Simulation summary

crystal & symmetry & case & functional & remark & result \\
\hline
decomposition of SiH₂Br₂* into SiH₂Br* and Br* over Si/Ti-terminated TiSi₂(131) in the C54 phase (lattice constants ordered a < b < c) & - & - & rev-vdW-DF2 & it probably has a faster way to split & transition-state Si–Br bond length for the bond being broken 3.16 Å; modulus of the imaginary harmonic frequency of the transition structure on a rigid slab 66 cm^-1; net Bader charge of the adsorbate at the transition state -0.97 e; ZPE(TS) − ZPE(reactant state) -0.02 eV \\
rutile GeO2 & P42/mnm & Ag on Ge's site, charge -1, spin 1, about D2h symmetry, nucleus: Ge with 6 O at 1.82 to 1.93 Å, 2.91 Å from the atom with the most spin, mean of 2 alike & r2SCAN on HSE06 geometries & - & ⁷³Ge quadrupolar coupling constant -28.0 MHz; Voronoi spin population of the atom -0.002 electrons \\
wurtzite AlN(0001) film sandwiched between two Al(111) electrodes under short-circuit boundary conditions & - & 8 cation planes thick, fcc Al strained to fit the film, abrupt single-domain model, polarized from bottom to top, with one N vacancy in the outermost layer at the bottom interface, one per 58 Å², neutral cell, planes counted from the interface that the polarization points away from & r2SCAN+rVV10 & not checked against measurements; an electrode reconstructed & out-of-plane polar cation–anion displacement δz in cation plane 7 0.59 Å; out-of-plane polar cation–anion displacement δz in cation plane 8 0.62 Å \\
Si₀.₅Ge₀.₅(100) surface with OH bound to the Si atom and H to the Ge atom of each dimer, on alternating sides of the row & - & O atom (bonded to Ru; one of 2 alike) of intact adsorbed RuO4, surface concentration Γ = 0.82 nm⁻² & HSE06 ΔSCF on r2SCAN+rVV10 geometries & not checked against measurements; one random arrangement of the alloy; at best metastable, as a reacted form is lower; a bond of the surface opens; less sure, as electrons probably drifted into a level that the hole pulls down & O 1s binding energy shift relative to O bonded to Ru in gas-phase RuO₄ -4.55 eV \\
polar orthorhombic (Pca21) ZrO2 with uncompensated vacancies on 3.12% of the O sites & - & (001) film at -2% biaxial strain, Zr32O62 cell, lowest unconstrained path found for polarization reversal in 32 formula units & HSE06 on r2SCAN+rVV10 geometries & - & calculated VBM–CBM gap (at the transition state) 2.37 eV \\
a-InGaZnO (In:Ga:Zn = 2:3:1) & - & In atom (bonded to 5 O; to 6 O without the defect; 2.54 Å from the defect) at an O vacancy holding one H (charge -1; as H on metal; the missing O was bonded to 1 In, 2 Ga and 1 Zn; nearest metals Zn at 1.6 Å, Ga at 2.0 Å, Ga at 2.1 Å, In at 2.5 Å and Ga at 2.9 Å) & LAK on r2SCAN geometries & such values missed their lab check, which had only other elements; a learned potential made the glass; it may ionize in a larger cell; metals trap two of the electrons, and in HSE06 such forms are almost never as stable as charge +1 & ¹¹⁵In quadrupolar coupling constant C_Q 118 MHz \\
initially unpassivated, dimerized diamond (100) in the symmetric (2×1) structure, after adsorbing 15.8 chlorine atoms per nm² & - & reaction HCl(g) → Cl(surface) + 1/2 H2(g), 1.01 nm² supercell & RPBE//r2SCAN+rVV10 & r2SCAN+rVV10 missed its lab check on metals; a rebuilt layer, which a real surface needn't reach; r2SCAN+rVV10's magnetism here may be an artefact & average ΔE of reaction over the coverage range from zero to the present coverage 0.28 eV \\
Al3Sc & Pm-3m & randomly placed Rh atoms on Al sites, 2.9 per 100 lattice sites, or 4% of the Al sites & r2SCAN on PBEsol geometries & - & Fermi-level DOS per atom 0.33 states/(eV atom) \\
amorphous oxide of Ga and Zn in the atomic ratio 2:1 & - & O atom (bonded to 3 Ga; 3.87 Å from the defect) at interstitial H (charge +1; as a hydroxyl; nearest metals Ga at 2.4 Å, Zn at 2.5 Å, Zn at 2.6 Å, Ga at 2.8 Å and Ga at 3.1 Å) & DFT-r2SCAN & not checked against measurements; a learned potential made the glass; without the cell's charged background, about 0.2 eV higher per unit of positive charge; with the core hole its sign may differ & initial-state chemical shift of the O 1s binding energy from its mean in the defect-free film 0.97 eV; initial-state ΔBE(O 1s) vs. the same atom without the defect 0.34 eV \\
gaseous SnMe3(NMe2) & - & name: (dimethylamido)trimethyltin & G0W0@ωB97X-D3(BJ)//ωB97X-D3(BJ) & not checked against measurements & binding energy of the occupied level numbered 14 from the HOMO, degenerate sets counted once 22.4 eV; binding energy of the occupied level numbered 15 from the HOMO, degenerate sets counted once 22.5 eV; binding energy of the occupied level numbered 16 from the HOMO, degenerate sets counted once 26.9 eV \\
hydroxylated (1̄11) face of monoclinic-phase HfO₂ with singly coordinated OH at 2.3 nm⁻² and bridging OH at 2.3 nm⁻² & - & band of the Mo-O stretch of OH bonded to Mo (one mode per cell) at the reacting site after the step O-MoO2Cl* + H2O → O-MoO2(OH)* + HCl (earlier: MoO2Cl2 binds at O-H and loses Cl as HCl), 1.3 nm² surface cell & r2SCAN+rVV10 & not checked against measurements; the product may have lower forms & integrated IR absorption intensity per cell, polarised along the surface normal 93 km/mol \\
RuOF₄* dissociation to RuF₄* + O* on CH₃/Ru(0001) with 5.9 CH₃ species/nm² & - & supercell area of 1.02 nm² & r2SCAN+rVV10//rev-vdW-DF2 & the same calculation in rev-vdW-DF2 missed its lab check on clean surfaces' barriers & ETS − EIS, with the adsorbed reactant as initial state 0.11 eV; ΔETS relative to the clean surface (gas-phase reference for both) 0.48 eV \\
amorphous oxide of In and Ga in the atomic ratio 2:1 & - & In atom (bonded to 5 O; 3.60 Å from the defect) at interstitial H (charge -1; as H on metal; nearest metals Ga at 1.6 Å, In at 2.1 Å, In at 2.6 Å, In at 3.2 Å and In at 3.5 Å) & DFT-r2SCAN & such values missed their lab check, which had only other elements; a learned potential made the glass; usually not the lowest form at this charge & ¹¹⁵In quadrupolar coupling constant C_Q 309 MHz; EFG asymmetry parameter η 0.84 \\
wurtzite AlN & P63mc & Hf on Al's site next to O on N's site, charge +1, spin 1/2, about C1 symmetry, nucleus: O with 3 Al at 1.86 to 2.02 Å and 1 Hf at 2.13 Å, part of the defect, 2.13 Å from the atom with the most spin & r2SCAN on HSE06 geometries & - & nuclear quadrupole coupling constant of ¹⁷O -1.46 MHz; Voronoi spin population of the atom 0.093 electrons \\
hafnium(IV) carbide & No. 225 & Cl interstitial, minimum-energy configuration, Cl_C plus kicked-out C, Cl coordination 6 Hf + 2 C, off-lattice host C & DFT-r2SCAN & - & Cl LVM energy (lowest of 3 modes, fixed host) 40 meV; Cl vibrational energy ħω (middle of three modes, frozen host lattice) 41 meV; highest vibrational mode energy ħω of Cl (host atoms fixed) 43 meV \\
Ru diffusion along the Σ5 (210)[001] symmetric tilt grain boundary in fcc Rh & - & - & RPBE & the same calculation in r2SCAN missed its lab check & energy difference between substitutional Ru and the most stable state of Ru there 0.00 eV; ΔE of the Ru interstitial or interstitialcy vs. the most stable Ru configuration there 1.08 eV \\
β-Ga2O3 & C2/m & Ca on Ga's site next to In on Ga's site, charge -1, on the Ga site with 6 O at 1.94 to 2.07 Å & DFT-r2SCAN & such values missed their lab check & initial-state O 1s core-level binding-energy shift relative to the perfect crystal, averaged over 2 atoms 1.5 Å from the defect center -0.91 eV; initial-state O 1s BE shift vs. pristine bulk (one atom at 2.5 Å from the defect center, lower-valued of 2 distinct environments there) -1.09 eV; O 1s BE(defective) − BE(pristine), initial state only, single atom, higher-valued of 2 kinds of site at 2.5 Å from the defect centre -0.44 eV; initial-state O 1s BE shift vs. pristine bulk (one atom at 2.7 Å from the defect center, lower-valued of 2 distinct environments there) -0.84 eV; O 1s BE(defective) − BE(pristine), initial state only, single atom, higher-valued of 2 kinds of site at 2.7 Å from the defect centre -0.43 eV; initial-state O 1s BE shift vs. pristine bulk (one atom at 3.4 Å from the defect center, lower-valued of 2 distinct environments there) -1.20 eV \\
otherwise H-covered Ge(001)-2×1 & - & reaction SiH2Cl2(g) → SiH2Cl* + Cl* (dissociative adsorption; SiH2Cl goes to the P atom and Cl to the Ge atom) at the two atoms of one dimer (bare Ge and bare P), 2.56 nm² cell & transition-state theory on HSE06-D3(BJ)//r2SCAN+rVV10 with a ωB97M-V cluster correction & r2SCAN+rVV10 missed its lab check on barriers & log rate (base 10, s⁻¹ per free site) with the gas at 1 Torr as the initial state, at 300 °C 0.3; log rate (base 10, s⁻¹ per free site) with the gas at 1 Torr as the initial state, at 400 °C 0.5; log rate (base 10, s⁻¹ per free site) with the gas at 1 Torr as the initial state, at 500 °C 0.6; log₁₀ of the first-order rate constant for reaction from the adsorbed state, in s⁻¹, at 300 °C 7.2; log₁₀ of the first-order rate constant for reaction from the adsorbed state, in s⁻¹, at 400 °C 7.9; log₁₀ of the first-order rate constant for reaction from the adsorbed state, in s⁻¹, at 500 °C 8.4 \\
SiO₂/strained-Si₀.₇₅Ge₀.₂₅(001) (in-plane lattice constant of Si) & - & O atom (bonded to 2 Si at 1.62 Å with an angle of 148°; 2.4 Å from the defect's centre; 5.5 Å into the amorphous SiO2 from the other interface) at an O vacancy (charge 0; 4.5 Å into the amorphous SiO2 from the interface) in a stack & PBEsol ΔSCF on HSE06 geometries & atoms' shifts narrowly missed their lab check; one small model of the interface; the alloy is an ordered stand-in & O 1s binding energy shift relative to the average inside the defect-free amorphous SiO₂ -0.20 eV; initial-state contribution to the O 1s core-level shift relative to the mean line position inside defect-free amorphous SiO₂ -0.01 eV; screening contribution to the O 1s binding-energy shift with respect to the average inside the a-SiO₂ without the defect -0.19 eV \\
the aqueous half-reaction [Cu(NH3)4(H2O)]³⁺ + e⁻ ⇌ [Cu(NH3)4(H2O)]²⁺ & - & - & ωB97M-V/SMD//B3LYP-D4 with 12 explicit outer waters & the method's mean absolute error on like measurements is 0.19 V & standard potential E° vs. SHE 2.11 V \\
Mg_2 supported on CH₃-passivated Si(111), every top-layer Si atom capped by a single CH₃ & - & adsorption only, no surface reaction & rev-vdW-DF2 & the same calculation in r2SCAN+rVV10 missed its lab check & heaped or upright minus flat-lying energy difference 0.12 eV \\
surface reaction cyclo[CH(SiI₂)CHCHCHCH](ads) → Cp(ads) + SiI₂(ads) on Si-terminated HfSi(210) (b < c < a setting) & - & - & optB88-vdW//rev-vdW-DF2 & the same calculation in rev-vdW-DF2 missed its lab check & ETS − EIS, with the adsorbed reactant as initial state 0.42 eV \\
amorphous oxide of In and Zn in the atomic ratio 1:1 & - & In atom (bonded to 5 O; 3.39 Å from the defect) at interstitial H (charge -1; as H on metal; nearest metals In at 1.9 Å, Zn at 2.0 Å, In at 2.2 Å, In at 3.0 Å and In at 3.4 Å) & HSE06 on r2SCAN geometries & such values missed their lab check, which had only other elements; a learned potential made the glass; usually not the lowest form at this charge; includes a lasting rearrangement of the glass & ¹¹⁵In quadrupolar coupling constant C_Q -166 MHz \\
Mg substituting for Hf near the a-HfO₂/a-SiO₂ interface & - & distance to interface 2 = 0.2 Å, in a-SiO₂, O coordination number 7 & HISS & one site in one model; shallow levels aren't counted; includes a wider rearrangement of the stack & equilibrium charge state for EF = E_VBM of a-HfO₂ 0.00 e; most stable charge state when EF lies at the CBM of a-HfO₂ -2 e \\